crystal & case & method & magnetic moment within the Mo's atomic spheres (at 15.25 fs) [μB] & magnetic moment within the Mo's atomic spheres (at 32.52 fs) [μB] & magnetic moment within the Mo's atomic spheres (at 51.16 fs) [μB] & magnetic moment within the Mo's atomic spheres (at 74.04 fs) [μB] & magnetic moment within the Mo's atomic spheres (at 103.46 fs) [μB] & magnetic moment within the Mo's atomic spheres (at 136.15 fs) [μB] \\
\hline
initially bare Mo(100), then modified (added F: 5.1 per nm²) & recoil ejection of Mo from the surface, kick along the outward normal to the Mo atom, which has 9 Mo-Mo and 1 Mo-F bonds to the surface and lies 1.48 Å below the highest atom, 0.79 nm² cell at 0 K, one trajectory after a recoil of 7.082 eV & r2SCAN molecular dynamics & 1.60 & 3.31 & 3.91 & 4.23 & 4.39 & 4.47 \\